Computed values

[r2SCAN-D4/SMD//B3LYP-D4 with 12 explicit outer waters] the aqueous equilibrium [TaF2(OH)4]⁻ + HF ⇌ [TaOF3(OH)(H2O)]⁻ + H2O (remark: not checked against measurements, and ωB97M-V/SMD's mean absolute error on binding constants is 1.8 log units): log K at 25 °C = 7.2
[harmonic transition-state theory on optB88-vdW//rev-vdW-DF2] reaction Rh(acac)* → Rh(CH3C(O)CHC(CH2)O)* + H* on Rh(211), acac: acetylacetonate (remark: the same calculation in rev-vdW-DF2 missed its lab check on barriers): log10 of the forward rate coefficient in s⁻¹ at 200 °C = 8.6, log10 of the forward rate coefficient in s⁻¹ at 300 °C = 9.3, log10 of the forward rate coefficient in s⁻¹ at 400 °C = 9.8, log10(k_rev/s⁻¹) at 300 °C, per site at unit coverages = 4.5